CsLaOTe in R3m, #160 / DFT (PBEsol) / elastic stiffness coefficient c13 16.73 GPa / elastic stiffness coefficient c33 61.27 GPa / elastic stiffness coefficient c44 10.24 GPa / isotropic Poisson ratio (VRH) 0.319 / aggregate compressional wave velocity VP 3.195 km s⁻¹ / shear sound speed (polycrystalline) 1.648 km s⁻¹
PbNb6S16 in Amm2 / HSE06 hybrid DFT (remark: doubtful: it includes the strain energy of another functional's geometry) / ΔHf -0.69 eV atom⁻¹